Compound & Space group & System & Theory & Result \\
\hline
WC-type NbN & - & at 4 GPa & GGA-PBE & density of states within about 0.2 eV of the Fermi level 0.113 states/eV per atom \\
Zr2VRu3Si3 & Amm2 & - & DFT-LDA & density of states within about 0.2 eV of the Fermi level 0.757 states/eV per atom; largest spin moment on one atom 0.000 μB \\